Task: estimate the r2SCAN+rVV10 result for the reaction HfCp(NMe2)3 → Hf(C5H5)(NMe2)2* + NMe2* (HfCp(NMe2)3 = (cyclopentadienyl)tris(dimethylamido)hafnium) at a full inhibitor layer of 3-hexyne (bound by hexyne → C6H9* + ½ H2; 3.2 per nm²), less one molecule per cell, on clean Ru(0001) surface (supercell area of 1.57 nm²).
Answer: net Bader charge of the reacting Ru atom at the TS 0.19 e, net Bader charge of the reacting Hf atom at the TS 2.27 e and net Bader charge of the reacting N atom at the TS -1.06 e